Computed values

The mean line of the regular Si atoms inside the amorphous SiO2 on the channel's lower face in a stack of HfO2/SiO2 on Si(001) (model 2) was studied in PBEsol ΔSCF on HSE06 geometries (remark: one small model of the interface; includes this model's interface dipole), where its Si 2p core-level binding energy referenced to the VBM of silicon and calibrated against one experimental peak equals 102.83 eV.

Within PBEsol ΔSCF on HSE06 geometries, the mean line of the regular Si atoms inside the amorphous SiO2 in a stack of amorphous-SiO₂/β-Ga₂O₃(001) stack (remark: one small model of the interface) is found to have a core-level Si 2p binding energy (from the valence band maximum of β-Ga2O3, calibrated to one measured line) of 100.57 eV.

Within r2SCAN ΔSCF on HSE06 geometries, the mean line of the regular Si atoms inside the Si0.75Ge0.25 in a stack of SiO₂/Si₀.₇₅Ge₀.₂₅(001) system with the in-plane lattice parameter fixed to that of Si (remark: one small model of the interface; the alloy is an ordered stand-in) is found to have a silicon 2p core-electron binding energy (ref. Si₀.₇₅Ge₀.₂₅ VBM, single-line experimental calibration) of 99.53 eV.

Within PBEsol ΔSCF on r2SCAN geometries, an added Si atom (bonded to 2 O at 1.66 to 1.68 Å and 2 N at 1.74 to 1.77 Å; 0.9 Å outside the electrode's outer plane) at Si on Ti's site (0.9 Å outside the electrode's outer plane) in a stack of TiN(001)/a-HfO₂/TiN(001) stack with 5.2 extra O atoms per nm² (remark: atoms' shifts narrowly missed their lab check; one small model of the interface; the stack has a lower, rebuilt form; includes a wider rearrangement of the stack; atoms move off their sites; the oxide's binding energies are probably too high) is found to have a Si 2p core-electron binding energy (CEBE) from the Fermi level, with one-line calibration to experiment of 101.33 eV.